N on O's site near the interface of amorphous Al2O3 on β-Ga2O3(-201), 1.1 Å into the β-Ga2O3 from interface 1; HISS (remark: one site in one model; shallow levels aren't counted); stable charge with the Fermi level at the VBM of β-Ga2O3 1 e; stable charge with the Fermi level at the CBM of β-Ga2O3 -1 e